{"formula": "bare W(100)", "case": "one impact of a neutral 15 eV He atom, incident along the normal, on a line that passes 0.35 Å from W 1.5 Å below the top and 1.87 Å from W 3.1 Å below the top, slab at 0 K, at the moment of the greatest force on the projectile", "xc": "r2SCAN molecular dynamics", "remark": "one trajectory, not a mean", "force felt by the impacting particle [eV/Å]": 48.1, "projectile–W nearest-neighbor distance [angstrom]": 1.15, "depth z of the projectile (z = 0 at the topmost host atom, z > 0 below) [angstrom]": 0.45, "projectile kinetic energy Ek [eV]": 1.72}
{"formula": "clean m-HfO2(-111)", "case": "one impact of a neutral 25 eV H atom, incident along the normal, on a line that passes 0.80 Å from O 1.2 Å below the top and 1.59 Å from Hf 1.2 Å below the top, slab at 0 K, at the moment of the greatest force on the projectile", "xc": "r2SCAN molecular dynamics", "remark": "one trajectory, not a mean", "force felt by the impacting particle [eV/Å]": 47.1, "projectile–O nearest-neighbor distance [angstrom]": 0.67, "projectile kinetic energy Ek [eV]": 15.75}